Computed values

B1 TiC by DFT (r2SCAN) → volumetric mass density 4.91 g/cm^3, E_coh 7.13 eV atom⁻¹, density of states at the Fermi level 0.124 per eV per atom [observed: density 4.95 g/cm³ (theoretical (fully dense)), cohesive energy 1370 kJ/mol (B1)]
tetragonal LiLa(CN2)2 (I4/mcm) by DFT (r2SCAN) (remark: without LO-TO splitting) → highest Γ-point phonon frequency 2070 1/cm
ThN2 (C2/c) by DFT (r2SCAN) → mean atomic volume 13.6 Å3/atom
monoclinic Co2O(PO4) (C2/c) by PBE0 → theoretical VBM–CBM gap 3.10 eV
tetragonal ThCl2F2 (I41/amd) by DFT (r2SCAN) → volumetric mass density 5.15 g/cm^3, energy relative to competing phases 11 meV/atom, E_coh 5.53 eV atom⁻¹
tetragonal NaMnSb (P4/nmm) by DFT (r2SCAN) → heat of formation -0.52 eV atom⁻¹
Sc5Re2O12 (C2/m) by DFT-PBE → heat of formation -2.81 eV atom⁻¹
hexagonal Zr6CoAs2 (P-62m) by DFT (r2SCAN) → mean atomic volume 19.4 Å3/atom